Computed values

When BSeF (R3m, No. 160) is calculated with r2SCAN, the powder d is 2.88 pm/V, the largest d with pump and harmonic polarised alike is 3.48 pm/V and the Miller ratio is 0.070 pm/V.
We ran r2SCAN+rVV10 on Pt2Se3S (P-3m1, No. 164) (at 300 K) and found that its median free path (heat carriers) is 120 nm, its median speed (heat carriers) is 2.4 km/s and its median lifetime (heat carriers) is 40 ps.
When conduction-band electrons in Sn5Rh6B2 (P-62m, No. 189) is calculated with r2SCAN with spin–orbit coupling (remark: The undoped crystal's own electrons and holes change the coefficient by 10 μV/K or more up to 10²¹ per cm³ at 300 K, up to 10²¹ at 600 K and up to 10²¹ at 900 K, and the second set's often at heavier doping and lower temperature too. Those values, of which some even have their sign reversed, hang on the overlap, and on giving electrons and holes the same relaxation time. r2SCAN can close a real gap. HSE06 gives these bands no gap), the Seebeck coefficient at 300 K (doping 1e+18 per cm³) is 3 μV/K, the Seebeck coefficient at 300 K (doping 1e+19 per cm³) is 3 μV/K, the Seebeck coefficient at 300 K (doping 1e+20 per cm³) is 3 μV/K and the Seebeck coefficient at 300 K (doping 1e+21 per cm³) is -3 μV/K.
When NiScTeO6 (P42nm) is calculated with r2SCAN+U and HSE06 (remark: signs depend on the cell's orientation), the piezoelectric stress coefficient (e15) is -0.73 C/m², the piezoelectric stress coefficient (e31) is -0.51 C/m² and the piezoelectric stress coefficient (e33) is 0.14 C/m².
We ran r2SCAN with spin–orbit coupling on valence-band holes in Bi2BaO6 (P-31m, No. 162) and found that its Seebeck coefficient at 300 K (doping 1e+18 per cm³) is 805 μV/K, its Seebeck coefficient at 300 K (doping 1e+19 per cm³) is 606 μV/K, its Seebeck coefficient at 300 K (doping 1e+20 per cm³) is 408 μV/K and its Seebeck coefficient at 300 K (doping 1e+21 per cm³) is 210 μV/K.
We ran HSE06 with spin–orbit coupling on ZnGeAsP (I2_12_12_1, No. 24) and found that its undoped conductivity over relaxation time (900 K) is 0.00054 ×10¹⁸ per Ω m s.
We ran r2SCAN on B20 CoGe (P213) and found that its mean phonon frequency (Co) is 198 cm-1 and its mean phonon frequency (Ge) is 190 cm-1.
We ran HSE06 with spin–orbit coupling on holes in CaPdSeO6 (P312) and found that its Seebeck coefficient at 300 K (doping 1e+18 per cm³) is 662 μV/K, its Seebeck coefficient at 300 K (doping 1e+19 per cm³) is 465 μV/K, its Seebeck coefficient at 300 K (doping 1e+20 per cm³) is 273 μV/K and its Seebeck coefficient at 300 K (doping 1e+21 per cm³) is 125 μV/K.